{"compound": "Pb2ZrTiO6", "space_group": "I4mm", "system": "electrons", "method": "r2SCAN + SOC", "Seebeck coefficient at 300 K (doping 1e+18 per cm³) [μV/K]": -560, "Seebeck coefficient at 300 K (doping 1e+19 per cm³) [μV/K]": -368, "Seebeck coefficient at 300 K (doping 1e+20 per cm³) [μV/K]": -198, "Seebeck coefficient at 300 K (doping 1e+21 per cm³) [μV/K]": -58}
{"compound": "BiSb3Te6", "space_group": "No. 166", "system": "valence-band holes", "method": "r2SCAN + SOC", "remark": "The undoped crystal's own electrons and holes change the coefficient by 10 μV/K or more up to 10¹⁸ per cm³ at 300 K, up to 10¹⁹ at 600 K and up to 10²⁰ at 900 K, and the second set's often at heavier doping and lower temperature too. Those values hang on the gap, and on giving electrons and holes the same relaxation time. r2SCAN usually makes a gap too narrow. HSE06 gives these bands a gap of 0.14 eV", "Seebeck coefficient at 300 K (doping 1e+18 per cm³) [μV/K]": 220, "Seebeck coefficient at 300 K (doping 1e+19 per cm³) [μV/K]": 288, "Seebeck coefficient at 300 K (doping 1e+20 per cm³) [μV/K]": 119, "Seebeck coefficient at 300 K (doping 1e+21 per cm³) [μV/K]": 26}
{"compound": "ZrNa2Se3", "space_group": "No. 12", "system": "valence-band holes", "method": "HSE06 + SOC", "Seebeck coefficient at 300 K (doping 1e+18 per cm³) [μV/K]": 458, "Seebeck coefficient at 300 K (doping 1e+19 per cm³) [μV/K]": 266, "Seebeck coefficient at 300 K (doping 1e+20 per cm³) [μV/K]": 115, "Seebeck coefficient at 300 K (doping 1e+21 per cm³) [μV/K]": 46}
{"compound": "BeZn3Se4", "space_group": "No. 215", "system": "valence-band holes", "method": "HSE06 + SOC", "Seebeck coefficient at 300 K (doping 1e+18 per cm³) [μV/K]": 513, "Seebeck coefficient at 300 K (doping 1e+19 per cm³) [μV/K]": 317, "Seebeck coefficient at 300 K (doping 1e+20 per cm³) [μV/K]": 141, "Seebeck coefficient at 300 K (doping 1e+21 per cm³) [μV/K]": 46}
{"compound": "IrYGe2", "space_group": "No. 71", "system": "valence-band holes", "method": "r2SCAN + SOC", "remark": "The undoped crystal's own electrons and holes change the coefficient by 10 μV/K or more up to 10²¹ per cm³ at 300 K, up to 10²¹ at 600 K and up to 10²¹ at 900 K, and the second set's often at heavier doping and lower temperature too. Those values, of which some even have their sign reversed, hang on the overlap, and on giving electrons and holes the same relaxation time. HSE06 gives these bands no gap", "Seebeck coefficient at 300 K (doping 1e+18 per cm³) [μV/K]": -5, "Seebeck coefficient at 300 K (doping 1e+19 per cm³) [μV/K]": -5, "Seebeck coefficient at 300 K (doping 1e+20 per cm³) [μV/K]": -5, "Seebeck coefficient at 300 K (doping 1e+21 per cm³) [μV/K]": -8}
{"compound": "pyrite-type SiN2", "system": "valence-band holes", "method": "HSE06 + SOC", "Seebeck coefficient at 300 K (doping 1e+18 per cm³) [μV/K]": 657, "Seebeck coefficient at 300 K (doping 1e+19 per cm³) [μV/K]": 459, "Seebeck coefficient at 300 K (doping 1e+20 per cm³) [μV/K]": 263, "Seebeck coefficient at 300 K (doping 1e+21 per cm³) [μV/K]": 88}
{"compound": "Mg2Sn2As3P", "space_group": "C2", "system": "electrons", "method": "r2SCAN + SOC", "Seebeck coefficient at 300 K (doping 1e+18 per cm³) [μV/K]": -222, "Seebeck coefficient at 300 K (doping 1e+19 per cm³) [μV/K]": -77, "Seebeck coefficient at 300 K (doping 1e+20 per cm³) [μV/K]": -53}
{"compound": "AlF3", "space_group": "No. 63", "system": "valence-band holes", "method": "r2SCAN + SOC", "remark": "The holes are so heavy that they may hop rather than move in bands, which the calculation assumes", "Seebeck coefficient at 300 K (doping 1e+18 per cm³) [μV/K]": 733, "Seebeck coefficient at 300 K (doping 1e+19 per cm³) [μV/K]": 535, "Seebeck coefficient at 300 K (doping 1e+20 per cm³) [μV/K]": 340, "Seebeck coefficient at 300 K (doping 1e+21 per cm³) [μV/K]": 165}
{"compound": "InCl", "space_group": "Cmcm", "system": "electrons", "method": "HSE06 + SOC", "Seebeck coefficient at 300 K (doping 1e+18 per cm³) [μV/K]": -466, "Seebeck coefficient at 300 K (doping 1e+19 per cm³) [μV/K]": -272, "Seebeck coefficient at 300 K (doping 1e+20 per cm³) [μV/K]": -107, "Seebeck coefficient at 300 K (doping 1e+21 per cm³) [μV/K]": -29}
{"compound": "CdSiP2", "space_group": "No. 122", "system": "n-type conduction", "method": "HSE06 + SOC", "Seebeck coefficient at 300 K (doping 1e+18 per cm³) [μV/K]": -361, "Seebeck coefficient at 300 K (doping 1e+19 per cm³) [μV/K]": -175, "Seebeck coefficient at 300 K (doping 1e+20 per cm³) [μV/K]": -57}
{"compound": "Sn2Na3ClF6", "space_group": "No. 167", "system": "valence-band holes", "method": "HSE06 + SOC", "Seebeck coefficient at 300 K (doping 1e+18 per cm³) [μV/K]": 682, "Seebeck coefficient at 300 K (doping 1e+19 per cm³) [μV/K]": 483, "Seebeck coefficient at 300 K (doping 1e+20 per cm³) [μV/K]": 286, "Seebeck coefficient at 300 K (doping 1e+21 per cm³) [μV/K]": 99}
{"compound": "Ta2Sr3O8", "space_group": "No. 166", "system": "valence-band holes", "method": "HSE06 + SOC", "Seebeck coefficient at 300 K (doping 1e+18 per cm³) [μV/K]": 771, "Seebeck coefficient at 300 K (doping 1e+19 per cm³) [μV/K]": 572, "Seebeck coefficient at 300 K (doping 1e+20 per cm³) [μV/K]": 374, "Seebeck coefficient at 300 K (doping 1e+21 per cm³) [μV/K]": 177}
{"compound": "TmH3", "space_group": "No. 165", "system": "valence-band holes", "method": "r2SCAN + SOC", "remark": "The undoped crystal's own electrons and holes change the coefficient by 10 μV/K or more up to 10¹⁹ per cm³ at 300 K, up to 10²⁰ at 600 K and up to 10²⁰ at 900 K, and the second set's often at heavier doping and lower temperature too. Those values hang on the gap, and on giving electrons and holes the same relaxation time. r2SCAN can close a real gap. In the DFT code and without spin-orbit coupling, HSE06 gives these bands a gap of 0.12 eV", "Seebeck coefficient at 300 K (doping 1e+18 per cm³) [μV/K]": 6, "Seebeck coefficient at 300 K (doping 1e+19 per cm³) [μV/K]": 21, "Seebeck coefficient at 300 K (doping 1e+20 per cm³) [μV/K]": 45}
{"compound": "In2Ba3O5F2", "space_group": "No. 139", "system": "n-type conduction", "method": "HSE06 + SOC", "Seebeck coefficient at 300 K (doping 1e+18 per cm³) [μV/K]": -377, "Seebeck coefficient at 300 K (doping 1e+19 per cm³) [μV/K]": -190, "Seebeck coefficient at 300 K (doping 1e+20 per cm³) [μV/K]": -61}
{"compound": "spinel Ge3N4", "system": "valence-band holes", "method": "HSE06 + SOC", "Seebeck coefficient at 300 K (doping 1e+18 per cm³) [μV/K]": 752, "Seebeck coefficient at 300 K (doping 1e+19 per cm³) [μV/K]": 554, "Seebeck coefficient at 300 K (doping 1e+20 per cm³) [μV/K]": 357, "Seebeck coefficient at 300 K (doping 1e+21 per cm³) [μV/K]": 170}
{"compound": "MgGeAs2", "space_group": "No. 122", "system": "valence-band holes", "method": "HSE06 + SOC", "Seebeck coefficient at 300 K (doping 1e+18 per cm³) [μV/K]": 364, "Seebeck coefficient at 300 K (doping 1e+19 per cm³) [μV/K]": 196, "Seebeck coefficient at 300 K (doping 1e+20 per cm³) [μV/K]": 105, "Seebeck coefficient at 300 K (doping 1e+21 per cm³) [μV/K]": 42}
{"compound": "AsSe2", "space_group": "No. 5", "system": "n-type conduction", "method": "HSE06 + SOC", "Seebeck coefficient at 300 K (doping 1e+18 per cm³) [μV/K]": -563, "Seebeck coefficient at 300 K (doping 1e+19 per cm³) [μV/K]": -366, "Seebeck coefficient at 300 K (doping 1e+20 per cm³) [μV/K]": -178, "Seebeck coefficient at 300 K (doping 1e+21 per cm³) [μV/K]": -58}
{"compound": "Lu3TaO7", "space_group": "P-1", "system": "holes", "method": "r2SCAN + SOC", "Seebeck coefficient at 300 K (doping 1e+18 per cm³) [μV/K]": 653, "Seebeck coefficient at 300 K (doping 1e+19 per cm³) [μV/K]": 455, "Seebeck coefficient at 300 K (doping 1e+20 per cm³) [μV/K]": 265, "Seebeck coefficient at 300 K (doping 1e+21 per cm³) [μV/K]": 110}
{"compound": "Ga2SrO4", "space_group": "No. 14", "system": "n-type conduction", "method": "HSE06 + SOC", "Seebeck coefficient at 300 K (doping 1e+18 per cm³) [μV/K]": -366, "Seebeck coefficient at 300 K (doping 1e+19 per cm³) [μV/K]": -179, "Seebeck coefficient at 300 K (doping 1e+20 per cm³) [μV/K]": -52}
{"compound": "Ca4PNSe", "space_group": "No. 63", "system": "n-type conduction", "method": "HSE06 + SOC", "Seebeck coefficient at 300 K (doping 1e+18 per cm³) [μV/K]": -386, "Seebeck coefficient at 300 K (doping 1e+19 per cm³) [μV/K]": -197, "Seebeck coefficient at 300 K (doping 1e+20 per cm³) [μV/K]": -63}
{"compound": "HfCs2F6", "space_group": "No. 164", "system": "n-type conduction", "method": "HSE06 + SOC", "Seebeck coefficient at 300 K (doping 1e+18 per cm³) [μV/K]": -416, "Seebeck coefficient at 300 K (doping 1e+19 per cm³) [μV/K]": -224, "Seebeck coefficient at 300 K (doping 1e+20 per cm³) [μV/K]": -71, "Seebeck coefficient at 300 K (doping 1e+21 per cm³) [μV/K]": -25}
{"compound": "cotunnite HfO2", "space_group": "No. 62", "system": "n-type conduction", "method": "r2SCAN + SOC", "Seebeck coefficient at 300 K (doping 1e+18 per cm³) [μV/K]": -496, "Seebeck coefficient at 300 K (doping 1e+19 per cm³) [μV/K]": -300, "Seebeck coefficient at 300 K (doping 1e+20 per cm³) [μV/K]": -122, "Seebeck coefficient at 300 K (doping 1e+21 per cm³) [μV/K]": -27}
{"compound": "BaTeS2", "space_group": "Imm2", "system": "holes", "method": "r2SCAN + SOC", "remark": "The undoped crystal's own electrons and holes change the coefficient by 10 μV/K or more up to 10¹⁸ per cm³ at 900 K, and the second set's often at heavier doping and lower temperature too. Those values hang on the gap, and on giving electrons and holes the same relaxation time. r2SCAN usually makes a gap too narrow. HSE06 gives these bands a gap of 1.64 eV", "Seebeck coefficient at 300 K (doping 1e+18 per cm³) [μV/K]": 453, "Seebeck coefficient at 300 K (doping 1e+19 per cm³) [μV/K]": 259, "Seebeck coefficient at 300 K (doping 1e+20 per cm³) [μV/K]": 102, "Seebeck coefficient at 300 K (doping 1e+21 per cm³) [μV/K]": 37}
{"compound": "AgLaCaF6", "space_group": "No. 143", "system": "n-type conduction", "method": "HSE06 + SOC", "Seebeck coefficient at 300 K (doping 1e+18 per cm³) [μV/K]": -452, "Seebeck coefficient at 300 K (doping 1e+19 per cm³) [μV/K]": -256, "Seebeck coefficient at 300 K (doping 1e+20 per cm³) [μV/K]": -89, "Seebeck coefficient at 300 K (doping 1e+21 per cm³) [μV/K]": -21}